DFT results

We ran scalar-relativistic r²SCAN on a single gas-phase pair of neutral Y and Pb atoms (in the lowest electronic state located) and found that its energy of the next electron configuration found above the lowest (1 Å apart) is 0.76 eV, its energy of the next electron configuration found above the lowest (1.1 Å apart) is 0.74 eV, its energy of the next electron configuration found above the lowest (1.2 Å apart) is 0.76 eV, its energy of the next electron configuration found above the lowest (1.3 Å apart) is 0.76 eV, its energy of the next electron configuration found above the lowest (1.4 Å apart) is 0.31 eV and its energy of the next electron configuration found above the lowest (1.5 Å apart) is 0.11 eV.
We ran scalar-relativistic r²SCAN on an isolated pair of neutral H and Al atoms (lowest electronic state found) and found that its energy of the next electron configuration found above the lowest (0.25 Å apart) is 0.70 eV, its energy of the next electron configuration found above the lowest (0.3 Å apart) is 0.65 eV, its energy of the next electron configuration found above the lowest (0.35 Å apart) is 0.67 eV, its energy of the next electron configuration found above the lowest (0.4 Å apart) is 0.77 eV, its energy of the next electron configuration found above the lowest (0.45 Å apart) is 0.58 eV and its energy of the next electron configuration found above the lowest (0.5 Å apart) is 0.34 eV.
We ran scalar-relativistic r²SCAN on a single gas-phase pair of neutral Hf and Pb atoms (in the lowest electronic state located) and found that its energy of the next electron configuration found above the lowest (0.5 Å apart) is 0.18 eV, its energy of the next electron configuration found above the lowest (0.6 Å apart) is 0.07 eV, its energy of the next electron configuration found above the lowest (0.7 Å apart) is 0.54 eV, its energy of the next electron configuration found above the lowest (0.8 Å apart) is 0.56 eV, its energy of the next electron configuration found above the lowest (0.9 Å apart) is 0.63 eV and its energy of the next electron configuration found above the lowest (1 Å apart) is 0.61 eV.
When a single gas-phase pair of neutral Se and Pd atoms (in the lowest electronic state located) is calculated with scalar-relativistic r²SCAN, the energy of the next electron configuration found above the lowest (0.3 Å apart) is 0.93 eV, the energy of the next electron configuration found above the lowest (0.4 Å apart) is 0.04 eV, the energy of the next electron configuration found above the lowest (1 Å apart) is 0.09 eV, the energy of the next electron configuration found above the lowest (1.1 Å apart) is 0.27 eV, the energy of the next electron configuration found above the lowest (1.2 Å apart) is 0.29 eV and the energy of the next electron configuration found above the lowest (1.3 Å apart) is 0.66 eV.
We ran scalar-relativistic r²SCAN on a single gas-phase pair of neutral Be and Hf atoms (in the lowest electronic state located) and found that its energy of the next electron configuration found above the lowest (0.15 Å apart) is 0.23 eV, its energy of the next electron configuration found above the lowest (0.2 Å apart) is 0.24 eV, its energy of the next electron configuration found above the lowest (0.25 Å apart) is 0.05 eV, its energy of the next electron configuration found above the lowest (0.3 Å apart) is 0.22 eV, its energy of the next electron configuration found above the lowest (0.35 Å apart) is 0.15 eV and its energy of the next electron configuration found above the lowest (0.4 Å apart) is 0.71 eV.
We ran scalar-relativistic r²SCAN on a single gas-phase pair of neutral Ca and V atoms (in the lowest electronic state located) and found that its energy of the next electron configuration found above the lowest (0.3 Å apart) is 0.81 eV, its energy of the next electron configuration found above the lowest (0.7 Å apart) is 0.53 eV, its energy of the next electron configuration found above the lowest (0.8 Å apart) is 0.15 eV, its energy of the next electron configuration found above the lowest (0.9 Å apart) is 0.73 eV, its energy of the next electron configuration found above the lowest (1 Å apart) is 0.02 eV and its energy of the next electron configuration found above the lowest (1.1 Å apart) is 0.36 eV.
We ran scalar-relativistic r²SCAN on a single gas-phase pair of neutral Li and Hg atoms (in the lowest electronic state located) and found that its energy of the next electron configuration found above the lowest (0.125 Å apart) is 0.97 eV, its energy of the next electron configuration found above the lowest (0.15 Å apart) is 0.81 eV, its energy of the next electron configuration found above the lowest (0.2 Å apart) is 0.70 eV, its energy of the next electron configuration found above the lowest (0.25 Å apart) is 0.60 eV, its energy of the next electron configuration found above the lowest (0.3 Å apart) is 0.31 eV and its energy of the next electron configuration found above the lowest (0.35 Å apart) is 0.07 eV.
We ran scalar-relativistic r²SCAN on a single gas-phase pair of neutral Ti and Cs atoms (in the lowest electronic state located) and found that its energy of the next electron configuration found above the lowest (0.4 Å apart) is 0.94 eV, its energy of the next electron configuration found above the lowest (0.7 Å apart) is 0.48 eV, its energy of the next electron configuration found above the lowest (1 Å apart) is 0.64 eV, its energy of the next electron configuration found above the lowest (1.1 Å apart) is 0.59 eV, its energy of the next electron configuration found above the lowest (1.2 Å apart) is 0.55 eV and its energy of the next electron configuration found above the lowest (1.4 Å apart) is 0.60 eV.
We ran scalar-relativistic r²SCAN on an isolated pair of neutral Sb and Pb atoms (lowest electronic state found) and found that its energy of the next electron configuration found above the lowest (2.2 Å apart) is 0.62 eV and its energy of the next electron configuration found above the lowest (2.4 Å apart) is 0.09 eV.
When a single gas-phase pair of neutral Ni and La atoms (in the lowest electronic state located) is calculated with scalar-relativistic r²SCAN, the energy of the next electron configuration found above the lowest (1 Å apart) is 0.72 eV, the energy of the next electron configuration found above the lowest (1.1 Å apart) is 0.47 eV, the energy of the next electron configuration found above the lowest (1.2 Å apart) is 0.25 eV, the energy of the next electron configuration found above the lowest (1.3 Å apart) is 0.13 eV, the energy of the next electron configuration found above the lowest (1.4 Å apart) is 0.12 eV and the energy of the next electron configuration found above the lowest (1.5 Å apart) is 0.19 eV.
When an isolated pair of neutral Sr and Ba atoms (lowest electronic state found) is calculated with scalar-relativistic r²SCAN, the energy of the next electron configuration found above the lowest (2 Å apart) is 0.34 eV, the energy of the next electron configuration found above the lowest (2.2 Å apart) is 0.64 eV, the energy of the next electron configuration found above the lowest (2.4 Å apart) is 0.67 eV, the energy of the next electron configuration found above the lowest (2.6 Å apart) is 0.51 eV, the energy of the next electron configuration found above the lowest (2.8 Å apart) is 0.45 eV and the energy of the next electron configuration found above the lowest (3 Å apart) is 0.43 eV.
When a single gas-phase pair of neutral Mn and Ag atoms (in the lowest electronic state located) is calculated with scalar-relativistic r²SCAN, the energy of the next electron configuration found above the lowest (0.25 Å apart) is 0.50 eV, the energy of the next electron configuration found above the lowest (0.35 Å apart) is 0.14 eV, the energy of the next electron configuration found above the lowest (0.4 Å apart) is 0.72 eV, the energy of the next electron configuration found above the lowest (0.45 Å apart) is 0.71 eV, the energy of the next electron configuration found above the lowest (0.5 Å apart) is 0.26 eV and the energy of the next electron configuration found above the lowest (0.6 Å apart) is 0.71 eV.